DFT results

r2SCAN meta-GGA run on Ag12Pd5Sr2 (space group R-3m, No. 166) finished: Fermi-level density of states = 0.33 per eV per atom